Simulation summary

At the harmonic transition-state theory on optB88-vdW//rev-vdW-DF2 level, the reaction Ti(CH3CH(CH3)OH)(CH3CH(CH3)O)3N* → Ti(CH3CH(CH3)O)3N* + CH3CH(CH3)OH* on N/Ti-terminated TiN(100) (remark: the same calculation in rev-vdW-DF2 missed its lab check on barriers) shows a log10 of the forward rate constant in s⁻¹ (200 °C) of 8.2, a log10 of the forward rate constant in s⁻¹ (300 °C) of 9.1, a log10 of the forward rate constant in s⁻¹ (400 °C) of 9.7 and a log10 of the backward rate constant in s⁻¹ (300 °C, per site at unit coverages) of 8.8.

According to harmonic transition-state theory on r2SCAN+rVV10//rev-vdW-DF2, the reaction CH3NC(CH3)NCH2* + O* → CH3NC(CH3)NCH* + OH* on the Rh(111) surface (remark: the same calculation in rev-vdW-DF2 missed its lab check on barriers; the slab's lower magnetic state isn't used) has a log10 of the forward rate constant in s⁻¹ (200 °C, per site at unit coverages) of -1.9, a log10 of the forward rate constant in s⁻¹ (300 °C, per site at unit coverages) of 0.7, a log10 of the forward rate constant in s⁻¹ (400 °C, per site at unit coverages) of 2.6 and a log10 of the backward rate constant in s⁻¹ (300 °C, per site at unit coverages) of 1.6.

At the harmonic transition-state theory on RPBE//rev-vdW-DF2 level, HCOOH* + Br* → HCOO* + HBr* on Mo(110) predosed to 5.3 Br per nm² (1.12 nm² cell) (remark: the layer rearranges into a higher form than its reference, and a lower one may exist) shows a log10 of the forward rate constant in s⁻¹ (200 °C, per site at unit coverages) of 1.9, a log10 of the forward rate constant in s⁻¹ (300 °C, per site at unit coverages) of 3.9, a log10 of the forward rate constant in s⁻¹ (400 °C, per site at unit coverages) of 5.3 and a log10 of the backward rate constant in s⁻¹ (300 °C, per site at unit coverages) of 7.8.

At the harmonic transition-state theory on optB88-vdW//rev-vdW-DF2 level, Al(Me-amd)Cl* → Al(Me-amd)* + Cl* on the Al/Ni-terminated NiAl(110) surface (Me-amd: N,N'-dimethylacetamidinate) (remark: the same calculation in rev-vdW-DF2 missed its lab check on barriers) shows a log10 of the forward rate constant in s⁻¹ (200 °C) of 7.4, a log10 of the forward rate constant in s⁻¹ (300 °C) of 8.7, a log10 of the forward rate constant in s⁻¹ (400 °C) of 9.6 and a log10 of the backward rate constant in s⁻¹ (300 °C, per site at unit coverages) of 13.1.

According to harmonic transition-state theory on r2SCAN+rVV10//rev-vdW-DF2, the reaction TiCpCl2* → TiCpCl* + Cl* on Si-terminated C54-TiSi2(111) (remark: the same calculation in rev-vdW-DF2 missed its lab check on barriers) has a log10 of the forward rate constant in s⁻¹ (200 °C) of 9.3, a log10 of the forward rate constant in s⁻¹ (300 °C) of 9.9, a log10 of the forward rate constant in s⁻¹ (400 °C) of 10.2 and a log10 of the backward rate constant in s⁻¹ (300 °C, per site at unit coverages) of 9.8.

At the harmonic transition-state theory on optB88-vdW//rev-vdW-DF2 level, acac* + NH3* → Hacac* + NH2* on Ir(111) (Hacac: acetylacetone (enol), acac: acetylacetonate) (remark: the same calculation in rev-vdW-DF2 missed its lab check on barriers) shows a log10 of the forward rate constant in s⁻¹ (200 °C, per site at unit coverages) of 1.2, a log10 of the forward rate constant in s⁻¹ (300 °C, per site at unit coverages) of 3.0, a log10 of the forward rate constant in s⁻¹ (400 °C, per site at unit coverages) of 4.2 and a log10 of the backward rate constant in s⁻¹ (300 °C, per site at unit coverages) of 7.9.

At the harmonic transition-state theory on optB88-vdW//rev-vdW-DF2 level, SiCl3* ⟶ SiCl2* + Cl* at the Ni-terminated (100) facet of δ-phase Ni2Si (lattice constants b < a < c) (remark: the same calculation in rev-vdW-DF2 missed its lab check on barriers) shows a log10 of the forward rate constant in s⁻¹ (200 °C) of 8.7, a log10 of the forward rate constant in s⁻¹ (300 °C) of 9.3, a log10 of the forward rate constant in s⁻¹ (400 °C) of 9.8 and a log10 of the backward rate constant in s⁻¹ (300 °C, per site at unit coverages) of 8.6.

According to harmonic transition-state theory on RPBE//rev-vdW-DF2, the surface reaction CHCCHCHCCHC_ads → CCHCHCCHC_ads + CH_ads over Ru(10-11) (remark: no saddle, as the path falls straight to the products) has a log10 of the forward rate constant in s⁻¹ (200 °C) of 9.7, a log10 of the forward rate constant in s⁻¹ (300 °C) of 10.3, a log10 of the forward rate constant in s⁻¹ (400 °C) of 10.6 and a log10 of the backward rate constant in s⁻¹ (300 °C, per site at unit coverages) of -1.2.

According to harmonic transition-state theory on optB88-vdW//rev-vdW-DF2, the elementary step CHCHCHCCH* + * → CHCCHCHC* + H* on Cu(111) (remark: the same calculation in rev-vdW-DF2 missed its lab check on barriers) has a log10 of the forward rate constant in s⁻¹ (200 °C) of 2.0, a log10 of the forward rate constant in s⁻¹ (300 °C) of 3.9, a log10 of the forward rate constant in s⁻¹ (400 °C) of 5.3 and a log10 of the backward rate constant in s⁻¹ (300 °C, per site at unit coverages) of 7.9.

According to harmonic transition-state theory on optB88-vdW//rev-vdW-DF2, the reaction Al(N(CH3)2)(CH3)* → Al(N(CH3)2)* + CH3* on W(110) (remark: the same calculation in rev-vdW-DF2 missed its lab check on barriers) has a log10 of the forward rate constant in s⁻¹ (200 °C) of 5.0, a log10 of the forward rate constant in s⁻¹ (300 °C) of 6.1, a log10 of the forward rate constant in s⁻¹ (400 °C) of 6.8 and a log10 of the backward rate constant in s⁻¹ (300 °C, per site at unit coverages) of 6.7.

According to harmonic transition-state theory on r2SCAN+rVV10//rev-vdW-DF2, the decomposition of chemisorbed or physisorbed CH3C(CH)CH to surface-bound CH3C(C)CH and H on Al/Sc-terminated Al3Sc(111) (remark: the same calculation in rev-vdW-DF2 missed its lab check on barriers) has a log10 of the forward rate constant in s⁻¹ (200 °C) of -1.7, a log10 of the forward rate constant in s⁻¹ (300 °C) of 1.0, a log10 of the forward rate constant in s⁻¹ (400 °C) of 2.8 and a log10 of the backward rate constant in s⁻¹ (300 °C, per site at unit coverages) of 4.1.

According to harmonic transition-state theory on rev-vdW-DF2, the reaction NH3* + I* → NH2* + HI* on the Al/Co-terminated CoAl(110) surface (remark: this method missed its lab check on barriers) has a log10 of the forward rate constant in s⁻¹ (200 °C, per site at unit coverages) of -7.0, a log10 of the forward rate constant in s⁻¹ (300 °C, per site at unit coverages) of -3.7, a log10 of the forward rate constant in s⁻¹ (400 °C, per site at unit coverages) of -1.4 and a log10 of the backward rate constant in s⁻¹ (300 °C, per site at unit coverages) of 11.3.

At the harmonic transition-state theory on rev-vdW-DF2 level, the reaction C2H6* → C2H5* + H* on Al-terminated γ-TiAl(110) (remark: this method missed its lab check on barriers) shows a log10 of the forward rate constant in s⁻¹ (200 °C) of -2.5, a log10 of the forward rate constant in s⁻¹ (300 °C) of -0.1, a log10 of the forward rate constant in s⁻¹ (400 °C) of 1.6 and a log10 of the reaction probability per collision from the gas (300 °C) of -12.4.

At the harmonic transition-state theory on RPBE//rev-vdW-DF2 level, the surface reaction CH2CNC_ads → CH2C_ads + CN_ads over Ni(111) shows a log10 of the forward rate constant in s⁻¹ (200 °C) of 9.5, a log10 of the forward rate constant in s⁻¹ (300 °C) of 10.3, a log10 of the forward rate constant in s⁻¹ (400 °C) of 10.8 and a log10 of the backward rate constant in s⁻¹ (300 °C, per site at unit coverages) of 4.4.

According to harmonic transition-state theory on RPBE//rev-vdW-DF2, the decomposition of chemisorbed or physisorbed SiH2CH2CHCH2 to surface-bound SiHCH2CHCH2 and H on Ni/Si-terminated NiSi(111) (remark: the barrier may be too low, as DFT didn't follow the whole path) has a log10 of the forward rate constant in s⁻¹ (200 °C) of 8.4, a log10 of the forward rate constant in s⁻¹ (300 °C) of 9.1 and a log10 of the forward rate constant in s⁻¹ (400 °C) of 9.7.

At the harmonic transition-state theory on r2SCAN+rVV10//rev-vdW-DF2 level, the reaction AlCpCl2* → AlCl2* + (Cp)* on Al-terminated Al3Ti(110) (remark: the same calculation in rev-vdW-DF2 missed its lab check on barriers; the saddle has no imaginary mode on a rigid slab) shows a log10 of the forward rate constant in s⁻¹ (200 °C) of 6.9, a log10 of the forward rate constant in s⁻¹ (300 °C) of 8.0, a log10 of the forward rate constant in s⁻¹ (400 °C) of 8.7, a log10 of the backward rate constant in s⁻¹ (300 °C, per site at unit coverages) of 9.3 and a log10 of the reaction probability per collision from the gas (300 °C) of 0.0.

At the harmonic transition-state theory on rev-vdW-DF2 level, *Al(C2H5)2Cl → *Al(C2H5)Cl + *C2H5 on the Al-terminated (110) facet of Al3Ta (remark: this method missed its lab check on barriers; no saddle was found on the path) shows a log10 of the forward rate constant in s⁻¹ (200 °C) of 11.6, a log10 of the forward rate constant in s⁻¹ (300 °C) of 12.1, a log10 of the forward rate constant in s⁻¹ (400 °C) of 12.5, a log10 of the backward rate constant in s⁻¹ (300 °C, per site at unit coverages) of 13.1 and a log10 of the reaction probability per collision from the gas (300 °C) of 0.0.